CaIrZnSi2 (space group I-4m2)
functional: r²SCAN
unscreened plasma frequency: 4.40 eV
vF,rms: 5.01 ×10⁵ m/s
ρ0 × λ: 14.1 ×10⁻¹⁶ Ω m²
lowest Drude plasma frequency: 3.97 eV
maximum Drude plasma frequency: 4.60 eV
best-axis ρλ: 13.2 ×10⁻¹⁶ Ω m²

LuPt (space group Pnma)
functional: r²SCAN
unscreened plasma frequency: 4.17 eV
vF,rms: 5.11 ×10⁵ m/s
ρ0 × λ: 15.6 ×10⁻¹⁶ Ω m²
lowest Drude plasma frequency: 3.46 eV
maximum Drude plasma frequency: 4.80 eV
best-axis ρλ: 12.3 ×10⁻¹⁶ Ω m²